a shorted MIM capacitor with a wurtzite Al0.67Sc0.33N(0001) dielectric and Pt(111) electrodes (8 cation planes thick, ordered alloy with zigzag chains of the rarer cation, fcc Pt strained to fit the film, abrupt single-domain model, with W in place of the metal of the electrode's first plane at its top interface, polarized away from the top interface, planes counted from the interface that the polarization points away from) was studied in r²SCAN+rVV10 (remark: not checked against measurements), where its average Bader charge of the cations in cation plane 7 equals 2.23 e and its average Bader charge of the cations in cation plane 8 equals 2.18 e.
a shorted MIM capacitor with a wurtzite Al0.86B0.14N(0001) dielectric and Ta(111) electrodes (8 cation planes thick, ordered alloy with zigzag chains of the rarer cation, bcc Ta strained to fit the film, single domain, planes counted from the interface that the polarization points away from) was studied in r²SCAN+rVV10 (remark: not checked against measurements; an electrode reconstructed; an interface reacted), where its average Bader charge of the cations in cation plane 7 equals 2.36 e and its average Bader charge of the cations in cation plane 8 equals 1.91 e.
Within r²SCAN+rVV10, the TiN/o-Hf0.5Zr0.5O2/TiN stack in short circuit ((001)-oriented Pca2_1 film, Ti-terminated (111) electrodes) (8 cation planes thick, ordered alloy, rock-salt TiN strained to fit the film, abrupt single-domain model, polarization counted from cubic fluorite, with Hf in place of all the outermost cations at its top interface, polarized toward the top interface, planes counted from the interface that the polarization points away from) (remark: not checked against measurements) is found to have an average Bader charge of the cations in cation plane 7 of 2.65 e and an average Bader charge of the cations in cation plane 8 of 1.97 e.
a polar Pca2_1 Hf0.5Zr0.5O2(001) slab between the (110) faces of two tungsten electrodes shorted together (8 cation planes thick, ordered alloy, bcc W strained to fit the film, abrupt single-domain model, polarization counted from cubic fluorite, with Mo in place of all the outermost cations and 1 O added for each outermost cation at its top interface, polarized toward the top interface, planes counted from the interface that the polarization points away from) was studied in r²SCAN+rVV10 (remark: not checked against measurements), where its average Bader charge of the cations in cation plane 7 equals 2.65 e and its average Bader charge of the cations in cation plane 8 equals 1.84 e.
Within r²SCAN+rVV10, the short-circuited Ru/wz-Al0.67Sc0.33N/Ru heterostructure with all layers (0001)-oriented (8 cation planes thick, ordered alloy with zigzag chains of the rarer cation, hcp Ru strained to fit the film, abrupt single-domain model, with 2/3 N added for each outermost cation at its top interface, polarized toward the top interface, planes counted from the interface that the polarization points away from) (remark: not checked against measurements) is found to have an average Bader charge of the cations in cation plane 7 of 2.23 e and an average Bader charge of the cations in cation plane 8 of 2.22 e.
Within r²SCAN+rVV10, a shorted MIM capacitor with a wurtzite Al0.67Sc0.33N(0001) dielectric and Mo(110) electrodes (8 cation planes thick, ordered alloy with zigzag chains of the rarer cation, bcc Mo strained to fit the film, abrupt single-domain model, polarized from bottom to top, with one N vacancy in the outermost layer at the top interface, one per 83 Å², neutral cell, planes counted from the interface that the polarization points away from) (remark: not checked against measurements) is found to have an average Bader charge of the cations in cation plane 7 of 2.22 e and an average Bader charge of the cations in cation plane 8 of 1.84 e.